With r2SCAN+rVV10, we obtain for a neutral Rh vacancy (V_Rh) in Fe-Rh-Pt compound FeRh2Pt (P4/mmm, tetragonal) (supercell size: 32 atoms, reference: pure elements) a defect formation energy of 2.09 eV. Calculations on the Mg-Sc-Hf compound Mg3Sc4Hf (P4/mmm, tetragonal) with r²SCAN yield a lattice parameter along the a axis of 3.261 Å, a c-axis lattice parameter of 17.61 Å, a volumetric mass density of 3.824 g/cm³, a nearest-neighbor distance averaged over all atoms of 3.169 Å and a minimum interatomic distance of 3.152 Å. Calculations on In4AlP2As3 (P1) with r²SCAN yield a lattice parameter along the a axis of 4.199 Å, a lattice constant b of 5.934 Å and a c-axis lattice parameter of 11.10 Å. With optPBE-vdW, we obtain for the Au-Cu compound Au3Cu8 (C2/m, monoclinic) (remark: doubtful: it includes the strain energy of another functional's geometry) an E_form of -0.02 eV atom⁻¹. With TM, we obtain for a substitutional Ge impurity at the As site (Ge_As) (site 5 of 8) in indium gallium aluminum arsenide InGa3Al4As8 (Cm, monoclinic) (substituted fraction x = 1/24) a computed highest occupied to lowest unoccupied eigenvalue gap of 0.000 eV. With r²SCAN, we obtain for the (110) surface plane of Mg-Fe-Rh compound MgFe4Rh5 (P4/mmm, tetragonal) (t_film = 4.2 Å) a surface energy per unit area of 2.04 J/m2. With GGA-PBEsol, we obtain for a neutral N vacancy (V_N) (site 2 of 4) in barium niobium nitride Ba2NbN3 (C2/c, monoclinic) (supercell size: 24 atoms, reference: pure elements) a defect formation energy of 3.43 eV. With r²SCAN, we obtain for a neutral Zn vacancy (V_Zn) in a sheet of zinc indium sulfide ZnIn2S4 (supercell size: 28 atoms, reference: pure elements) (remark: doubtful: it includes the strain energy of another functional's geometry) a defect formation energy of 4.19 eV. With r2SCAN+D3(BJ)-ATM, we obtain for the barium zirconium fluoride BaZrF6 (Cmme, orthorhombic) a computed direct gap Eg,dir of 7.220 eV. Calculations on a substitutional As impurity at the Si site (As_Si) in B2 FeSi (substituted fraction x = 1/16) with PET-MAD-S 1.6 (machine-learned potential) yield a ΔE_sub of 2.23 eV. Calculations on the Mn-Fe-Al compound Mn2FeAl3 (P4/mmm, tetragonal) with r²SCAN yield an average DOS within approximately ±0.2 eV of the Fermi level of 0.606 states/eV per atom, a spin polarization near EF of -16.37 % and a largest on-site spin moment of 2.521 Bohr magnetons. With BLYP, we obtain for a neutral Ge vacancy (V_Ge) in lanthanum germanide La4Ge3 (I-43d, cubic) (28-atom supercell, Ge-rich conditions) (remark: doubtful: it includes the strain energy of another functional's geometry) a defect formation energy of 2.48 eV. With GGA-PBEsol, we obtain for Li substituting for Ca in CaV2O5 (P21/m) (1 in 4) (remark: doubtful: it relaxed to a cell whose proportions differ from the given one's by over 8%) a ΔE_sub of 2.25 eV. Calculations on the (001) surface plane of Ta-Mo compound Ta5Mo2 (C2/m, monoclinic) (t_film = 7.2 Å) with optB88-vdW yield an E_vac − EF of 4.01 eV. With PET-OMat-S (machine-learned potential), we obtain for the (110) surface plane of Y-In-Bi compound YInBi2 (P4/mmm, tetragonal) (t_film = 5.9 Å) a surface energy per unit area of 0.40 J/m2. Calculations on a neutral P vacancy in In3PAs2 (P63mc) (36-atom cell, from the pure elements) with r²SCAN yield a defect formation energy of 2.70 eV. Calculations on the (110) Bi2OSF2 surface (Pmc21, orthorhombic) (t_film = 3.4 Å) with r²SCAN yield an electron affinity (EA) of 4.02 eV. With r2SCAN+D3(BJ)-ATM, we obtain for a neutral Pt-on-Ru antisite defect (Pt_Ru) (next to 6 Pt and 6 Ru) in Ru-Pt compound Ru5Pt3 (Cmm2, orthorhombic) (32-atom supercell, Ru-rich conditions) a defect formation energy of 0.16 eV. With vdW-DF, we obtain for a substitutional S impurity at the O site (S_O) in Ca3SiO (Imma, orthorhombic) (substituted fraction x = 1/6) (remark: doubtful: it includes the strain energy of another functional's geometry) a ΔE_sub of 3.32 eV. Calculations on A15 IrV3 (Pm-3n, cubic) with MS-B86bl yield an average DOS within approximately ±0.4 eV of the Fermi level of 0.734 states/eV per atom. With GGA-PBEsol, we obtain for a neutral Ni vacancy (V_Ni) (site 2 of 5) in W-Ni-Ga compound WNi14Ga (P4/mmm, tetragonal) (supercell size: 32 atoms, reference: pure elements) a defect formation energy of 1.41 eV. Calculations on Mn6Fe3CoNi2 (Cm) with HSE yield a computed energy band gap of 0.00 eV. Calculations on the (10-10) surface of K2HfH6 (P-62m) (16.3 Å film) with GGA-PBEsol yield a computed energy band gap of 3.29 eV. Calculations on a neutral vanadium vacancy (Vac_V) (site 3 of 3) in vanadium gallium carbide V5Ga2C3 (R-3m, rhombohedral) (40-atom simulation cell) with r²SCAN yield an average DOS within approximately ±0.4 eV of the Fermi level of 0.467 states/eV per atom. Calculations on the (100) surface of RhCo8 (I4/mmm) (3.7 Å film) with r²SCAN yield an average DOS within approximately ±0.2 eV of the Fermi level of 0.917 states/eV per atom, a spin polarization near EF of -68.57 % and a largest on-site spin moment of 2.170 Bohr magnetons. Calculations on a substitutional C impurity at the P site (C_P) (site 2 of 2) in Al6GaP4As3 (Imm2, orthorhombic) (substituted fraction x = 1/8) with SevenNet-0 (machine-learned potential) yield a ΔE_sub of 2.24 eV. Calculations on Ba4SbS2 (P21/m) with HISS yield an average DOS within approximately ±0.4 eV of the Fermi level of 0.488 states/eV per atom. With HSEsol, we obtain for the (100) In4S3Se3 surface (C2, monoclinic) (t_film = 4.9 Å) (remark: doubtful: it includes the strain energy of another functional's geometry) a surface energy per unit area of 0.38 J/m2. With PET-OMat-S (machine-learned potential), we obtain for scheelite-type MoSrO4 (I41/a, tetragonal) a polycrystalline shear modulus in the Voigt-Reuss-Hill approximation of 29.99 GPa, a Young's modulus (Voigt–Reuss–Hill average) of 77.63 GPa, a C11 of 106.1 GPa, a C12 of 50.93 GPa, a C13 of 40.51 GPa and a C33 of 93.11 GPa. Measurements on it find a shear modulus of 33 GPa, a Young's modulus of 87 GPa, a C11 of 119 GPa (tetragonal, single crystal, 298 K), a C12 of 62 GPa (tetragonal, single crystal, 298 K), a C13 of 48 GPa (tetragonal, single crystal, 298 K) and a C33 of 104 GPa (tetragonal, single crystal, 298 K). With MS-B86bl, we obtain for a nanosheet of silver technetium bromide Ag2TcBr6 (R-3, rhombohedral) (thickness of 2 layers) an average DOS within approximately ±0.2 eV of the Fermi level of 1.115 states/eV per atom. Calculations on Ir2Ba2BGe2 (C2/m, monoclinic) with GGA-PBEsol yield an average DOS within approximately ±0.2 eV of the Fermi level of 0.389 states/eV per atom, a polycrystalline shear modulus in the Voigt-Reuss-Hill approximation of 31.26 GPa, a Young's modulus (Voigt–Reuss–Hill average) of 80.47 GPa, a VRH Poisson's ratio of 0.287, a vL (polycrystal) of 3.499 km s⁻¹ and a polycrystalline transverse sound velocity of 1.912 km s⁻¹. With r²SCAN, we obtain for the (010) surface plane of tungsten molybdenum germanide WMo4Ge10 (Fmmm, orthorhombic) (t_film = 8.2 Å) an average DOS within approximately ±0.2 eV of the Fermi level of 0.549 states/eV per atom.